DFT (r2SCAN) run on MgHg2Cd2Te5 in I-4m2 finished: computed energy gap = 0.64 eV